{"compound": "tetragonal InAlAsSb", "space_group": "P4/mmm", "system": "constrained to the InGaAsSb lattice", "method": "optB88-vdW", "N(E) within ~0.2 eV of EF [states/eV per atom]": 0.618, "average vF [10⁵ m/s]": 6.743}
{"compound": "orthorhombic CoSnAl2", "space_group": "Cmcm", "method": "r²SCAN", "N(E) within ~0.2 eV of EF [states/eV per atom]": 0.393, "Voigt–Reuss–Hill shear modulus [GPa]": 56.63, "E_VRH [GPa]": 146.1, "Poisson's ratio from the Hill-averaged bulk and shear moduli": 0.290, "longitudinal wave velocity of the polycrystalline aggregate [km s⁻¹]": 5.620, "vt (polycrystal) [km s⁻¹]": 3.058}
{"compound": "hexagonal Ca2In", "space_group": "P-62m", "method": "HSE06", "remark": "doubtful", "N(E) within ~0.2 eV of EF [states/eV per atom]": 0.355}
{"compound": "cubic Zn2Gd", "space_group": "Fd-3m", "system": "uniaxial [110] strain of +2%", "method": "LDA", "N(E) within ~0.2 eV of EF [states/eV per atom]": 0.686, "maximum local spin moment [μB]": 6.896}